Computed values

At the r2SCAN on r2SCAN+rVV10 geometries level, one triplet O2 molecule in SiOₓ glass (x = 1.5, simulated as Si$_{44}$O$_{66}$) (at one cell's bottleneck, in a ring of 10 Si and 9 O atoms, centred 2.49 Å from the nearest atom of the undisturbed glass, closest contact O to O 2.65 Å) (remark: not checked against measurements; the glass is a bond-switching model; the search can miss sites where the gas takes an electron or reacts) shows a barrier to permeation (highest point of the easiest path through the glass, relative to the free gas) of 0.19 eV and a barrier to diffusion (highest point of the easiest path through the glass, relative to the lowest site) of 0.29 eV.
At the PBE0-D3(BJ) on r2SCAN+rVV10 geometries level, one triplet O2 molecule in a-Y$_{2}$O$_{3}$ (at the bottleneck of one simulation cell, centered 1.6 Å from the nearest atom of the unperturbed glass, shortest guest–host contact O···O 2.18 Å) (remark: not checked against measurements; a learned potential made the glass; bonds of the glass change; the search can miss sites where the gas takes an electron or reacts; for the intact gas, which may also react with the glass; the gas reacts beyond the saddle; counted from a lower form of the glass; the gas is partly an ion, which semilocal DFT favours; some of the gas's spin passes to the glass; one of the path's saddles is unconfirmed, so the barrier may be too low; a lower path may be missing) shows a barrier to permeation (highest point of the easiest path through the glass, relative to the free gas) of 2.99 eV and a barrier to diffusion (highest point of the easiest path through the glass, relative to the lowest site) of 2.20 eV.
At the r2SCAN on r2SCAN+rVV10 geometries level, one Ar atom in amorphous InGaZnO4 (at one cell's bottleneck, in a ring of 1 Ga, 2 In, 2 Zn and 5 O atoms, centred 1.79 Å from the nearest atom of the undisturbed glass, closest contact Ar to In 2.54 Å) (remark: not checked against measurements; a learned potential made the glass; bonds of the glass change; one of the path's saddles is unconfirmed, so the barrier may be too low; a lower path may be missing) shows a barrier to permeation (highest point of the easiest path through the glass, relative to the free gas) of 4.44 eV and a barrier to diffusion (highest point of the easiest path through the glass, relative to the lowest site) of 2.86 eV.
According to r2SCAN on r2SCAN+rVV10 geometries, one NH3 molecule in amorphous SiOₓ with x = 1.75 (modelled as Si40O70) (at one cell's bottleneck, in a ring of 7 Si and 7 O atoms, centred 1.78 Å from the nearest atom of the undisturbed glass, closest contact N to Si 1.93 Å) (remark: not checked against measurements; the glass is a bond-switching model) has a barrier to permeation (highest point of the easiest path through the glass, relative to the free gas) of 0.66 eV and a barrier to diffusion (highest point of the easiest path through the glass, relative to the lowest site) of 1.10 eV.
According to PBE0-D3(BJ) on r2SCAN+rVV10 geometries, one Cl2 molecule in PSG with a 1:8 P:Si atomic ratio (modeled as Si$_{32}$P$_{4}$O$_{74}$) (at one cell's bottleneck, in a ring of 9 Si, 1 P and 10 O atoms, centred 2.17 Å from the nearest atom of the undisturbed glass, closest contact Cl to O 2.72 Å) (remark: not checked against measurements; the glass is a bond-switching model) has a barrier to permeation (highest point of the easiest path through the glass, relative to the free gas) of 1.21 eV and a barrier to diffusion (highest point of the easiest path through the glass, relative to the lowest site) of 1.59 eV.
At the r2SCAN on r2SCAN+rVV10 geometries level, one N2 molecule in a-GeS$_{2}$ (single-cell bottleneck, center-to-nearest-atom distance 2.45 Å in the pristine glass, closest approach 3.10 Å between N and S) (remark: not checked against measurements; a learned potential made the glass; the top is approximate, as no saddle converged) shows a barrier to permeation (highest point of the easiest path through the glass, relative to the free gas) of 0.73 eV and a barrier to diffusion (highest point of the easiest path through the glass, relative to the lowest site) of 0.60 eV.
According to r2SCAN on r2SCAN+rVV10 geometries, one H2O molecule in a-MgAl$_{2}$O$_{4}$ (single-cell bottleneck, center-to-nearest-atom distance 1.09 Å in the pristine glass, closest approach 1.47 Å between H and O) (remark: not checked against measurements; a learned potential made the glass; bonds of the glass change; for the intact gas, which may also react with the glass; the gas reacts beyond the saddle) has a barrier to permeation (highest point of the easiest path through the glass, relative to the free gas) of 2.62 eV and a barrier to diffusion (highest point of the easiest path through the glass, relative to the lowest site) of 2.67 eV.
At the r2SCAN+rVV10 level, one He atom in a-Hf$_{2}$Si$_{2}$O$_{5}$N$_{2}$ (at one cell's bottleneck, in a ring of 3 Hf, 2 Si, 2 N and 3 O atoms, centred 1.93 Å from the nearest atom of the undisturbed glass, closest contact He to O 2.08 Å) (remark: not checked against measurements; a learned potential made the glass) shows a barrier to permeation (highest point of the easiest path through the glass, relative to the free gas) of 0.85 eV, a barrier to diffusion (highest point of the easiest path through the glass, relative to the lowest site) of 0.86 eV and a zero-point correction to the barrier to permeation of 0.06 eV.
According to rev-vdW-DF2 on r2SCAN+rVV10 geometries, one NO molecule in a-SiBCN (8 at.% H, Si$_{28}$B$_{24}$N$_{54}$C$_{8}$H$_{10}$ supercell) (remark: not checked against measurements; the glass is a bond-switching model; the search can miss sites where the gas takes an electron or reacts; for the intact gas, which may also react with the glass; may be too low, as a cell with no path isn't counted; in some cells what the saddle joins is unconfirmed, or the barrier is only a lower bound for its path, or the top is approximate, as no saddle converged) has a barrier to permeation (highest point of the easiest path through the glass, relative to the free gas, median over 4 cells) of 0.79 eV.
At the r2SCAN on r2SCAN+rVV10 geometries level, one NO molecule in ordinary-density a-SiO$_{2}$ constructed with a bond-switching algorithm (remark: not checked against measurements; the glass is a bond-switching model; the search can miss sites where the gas takes an electron or reacts; in some cells one of the path's saddles is unconfirmed, so the barrier may be too low) shows a barrier to permeation (highest point of the easiest path through the glass, relative to the free gas, median over 5 cells) of 0.64 eV and a barrier to diffusion (highest point of the easiest path through the glass, relative to the lowest site, median over 5 cells) of 0.76 eV.
According to r2SCAN on r2SCAN+rVV10 geometries, one N2 molecule in amorphous Al3O3N (at one cell's bottleneck, in a ring of 5 Al, 2 N and 3 O atoms, centred 2.01 Å from the nearest atom of the undisturbed glass, closest contact N to O 2.15 Å) (remark: not checked against measurements; a learned potential made the glass; bonds of the glass change; for the intact gas, which may also react with the glass; the gas is partly an ion, which semilocal DFT favours; a lower path may be missing) has a barrier to permeation (highest point of the easiest path through the glass, relative to the free gas) of 5.73 eV and a barrier to diffusion (highest point of the easiest path through the glass, relative to the lowest site) of 3.29 eV.
According to r2SCAN on r2SCAN+rVV10 geometries, one Ar atom in amorphous SnO2 (remark: not checked against measurements; a learned potential made the glass; in some cells a lower path may be missing, or what the saddle joins is unconfirmed, or the top is approximate, as no saddle converged) has a barrier to permeation (highest point of the easiest path through the glass, relative to the free gas, median over 5 cells) of 5.33 eV and a barrier to diffusion (highest point of the easiest path through the glass, relative to the lowest site, median over 5 cells) of 3.21 eV.
At the PBE0-D3(BJ) on r2SCAN+rVV10 geometries level, one CO2 molecule in amorphous As2Se3 (remark: not checked against measurements; a learned potential made the glass; in some cells a lower path may be missing, or the top is approximate, as no saddle converged) shows a barrier to permeation (highest point of the easiest path through the glass, relative to the free gas, median over 5 cells) of 0.82 eV and a barrier to diffusion (highest point of the easiest path through the glass, relative to the lowest site, median over 5 cells) of 1.03 eV.
At the r2SCAN on r2SCAN+rVV10 geometries level, one Ar atom in silicon-rich amorphous SiN:H network in which H makes up 13% of the atoms (Si$_{52}$N$_{56}$H$_{16}$ cell) (at one cell's bottleneck, in a ring of 6 Si and 5 N atoms, centred 0.92 Å from the nearest atom of the undisturbed glass, closest contact Ar to N 2.52 Å) (remark: not checked against measurements; the glass is a bond-switching model; bonds of the glass change) shows a barrier to permeation (highest point of the easiest path through the glass, relative to the free gas) of 6.04 eV and a barrier to diffusion (highest point of the easiest path through the glass, relative to the lowest site) of 5.63 eV.
At the PBE0-D3(BJ) on r2SCAN+rVV10 geometries level, one Kr atom in a-Sc$_{2}$O$_{3}$ (at one cell's bottleneck, in a ring of 5 Sc and 5 O atoms, centred 1.16 Å from the nearest atom of the undisturbed glass, closest contact Kr to O 2.52 Å) (remark: not checked against measurements; a learned potential made the glass; bonds of the glass change; a lower path may be missing) shows a barrier to permeation (highest point of the easiest path through the glass, relative to the free gas) of 5.12 eV and a barrier to diffusion (highest point of the easiest path through the glass, relative to the lowest site) of 3.93 eV.
According to rev-vdW-DF2 on r2SCAN+rVV10 geometries, one Cl2 molecule in organosilicate glass (SiCOH) with CH3/Si = 1 (Si$_{22}$C$_{22}$O$_{33}$H$_{66}$ model) (single-cell bottleneck, center-to-nearest-atom distance 1.19 Å in the pristine glass, closest approach 2.64 Å between Cl and H) (remark: not checked against measurements; the glass is a bond-switching model; for the intact gas, which may also react with the glass; what the saddle joins is unconfirmed; the barrier is only a lower bound for its path; one of the path's saddles is unconfirmed, so the barrier may be too low; a lower path may be missing) has a barrier to permeation (highest point of the easiest path through the glass, relative to the free gas) of 0.48 eV and a barrier to diffusion (highest point of the easiest path through the glass, relative to the lowest site) of 0.87 eV.